Crystal & Symmetry & Case & Functional & Remark & Heat of formation [eV atom⁻¹] \\
\hline
As1 Ga1 In1 N1 & No. 8 & - & LDA & - & -0.12 \\
Al1 In1 N2 & No. 6 & Pm order with 56% unlike pairs & GGA-PBEsol & doubtful: the cells may differ in a second way, such as a distortion that only some of them made, so their differences needn't come from the stated change & -0.47 \\
Ba2 O6 Ti1 Zr1 & No. 123 & - & r²SCAN & - & -3.54 \\
Ge1 Si1 Ti2 & No. 47 & - & GGA-PBE & - & -0.48 \\
Mg2 Se1 Te3 Zn2 & No. 42 & - & GGA-PBE & - & -0.69 \\
Fe1 Mo1 Pt2 & No. 47 & - & MACE-MPA-0 (machine-learned potential) & - & -0.24 \\
Pb2 S5 Te1 & No. 15 & - & GGA-PBEsol & - & -0.14 \\
Ga1 Ni5 Tb1 & No. 62 & - & GGA-PBE & - & -0.39 \\
Ga4Sb3As & Cm & - & LDA & - & -0.16 \\
Bi1 Sb2 Se3 & No. 156 & - & r2SCAN+rVV10 & doubtful: it includes the strain energy of another functional's geometry & -0.28 \\
Al1 B1 N2 & No. 187 & - & optB88-vdW & - & -0.64 \\
Mo3 Si8 W1 & No. 71 & - & r²SCAN & doubtful: it includes the strain energy of another functional's geometry & -0.43 \\